First-principles data

GGA-PBEsol run on TaNb2VO10 (Pm), -1% uniaxial strain along [100] finished: longest Ta–neighbour distance in the first coordination sphere = 2.175 Å, mean strain normal to the load axis = 0.187 %
GGA-PBE run on TaSiCSn (Pmm2), -1% uniaxial strain parallel to [001] finished: longest Ta–neighbour distance in the first coordination sphere = 3.119 Å
r²SCAN run on YLuTa2O8 (C2), +1% uniaxial strain parallel to [010] finished: longest Ta–neighbour distance in the first coordination sphere = 1.948 Å, mean strain normal to the load axis = -0.206 %
GGA-PBE run on Ta2VNbO10 (Amm2), at 10 gigapascals finished: longest Ta–neighbour distance in the first coordination sphere = 2.004 Å, (V − V0)/V0 = -10.75 %
GGA-PBE run on ZrTa2N3 (C2/m), +1.5% uniaxial strain parallel to [001] finished: longest Ta–neighbour distance in the first coordination sphere = 2.249 Å, mean strain normal to the load axis = -0.484 %
GGA-PBEsol run on TaWAs2 (Pmm2), -0.5% uniaxial strain parallel to [001] finished: longest Ta–neighbour distance in the first coordination sphere = 2.583 Å, mean strain normal to the load axis = 0.135 %
DFT-LDA run on ditantalum pentoxide (Pmm2) finished: longest Ta–neighbour distance in the first coordination sphere = 2.288 Å
GGA-PBEsol run on LaScTa2O8 (Cm), -2% uniaxial strain parallel to [100] finished: longest Ta–neighbour distance in the first coordination sphere = 2.133 Å, mean strain normal to the load axis = 0.385 %
GGA-PBEsol run on TaVO5 (P21/m), -0.5% uniaxial strain along [100] finished: longest Ta–neighbour distance in the first coordination sphere = 2.226 Å, mean strain normal to the load axis = 0.081 %
r²SCAN run on TaNbN (Cm), +1.6% uniaxial strain parallel to [100] finished: longest Ta–neighbour distance in the first coordination sphere = 2.174 Å, mean strain normal to the load axis = -0.432 %
GGA-PBE run on Y2TaNbO8 (Immm), at 20 gigapascals finished: longest Ta–neighbour distance in the first coordination sphere = 2.015 Å, (V − V0)/V0 = -9.188 %
GGA-PBE run on TaNbO5 (Pm), +1.2% (010) biaxial strain finished: longest Ta–neighbour distance in the first coordination sphere = 2.195 Å, ε⊥ (normal to the (010) plane) = -0.356 %